Compound  Symmetry  Case  Theory  Remark  Result
Sc3O  P6322  -  HSE06  -  electronic density of states near the Fermi level (within about 0.2 eV) 0.601 states/eV per atom
Y4SnPTe2  Imma  C2/m ordering, 62% unlike pairs  HSEsol  doubtful: it includes the strain energy of another functional's geometry  configurational energy relative to the ordered P2/m structure containing 46% unlike pairs 73.99 meV/atom
Ti2Rh4Ni2B  I4/mmm  uniaxial strain ε = +2% along [110]  MACE-MPA-0 (machine-learned potential)  -  strain energy Es 4.003 meV/atom; uniaxial normal stress (compression negative) 4.937 GPa
FeTeCl7  P1  P = 2 GPa  r2SCAN+D3(BJ)  -  theoretical band gap 1.7 eV
ordered Rb0.8Cs0.2I  Immm  -  r2SCAN  -  Debye temperature (elastic) 108.2 K
ordered Sc0.75In0.25N  C2/c  +3% (001) biaxial strain  r2SCAN  -  hole effective mass (harmonic mean over directions) 0.516 m0; mean in-plane stress σ∥ (positive = tensile) 12.68 GPa
Ta7Mo  I4/mmm  +1% (001) biaxial strain  TM  -  electronic density of states near the Fermi level (within about 0.2 eV) 1.185 states/eV per atom; mean in-plane stress σ∥ (positive = tensile) 2.352 GPa
LiAu2  Fd-3m  in the unit cell of LiPt2  SevenNet-0 (machine-learned potential)  without LO-TO splitting  highest phonon wavenumber at q = 0 (without LO–TO splitting) 325 1/cm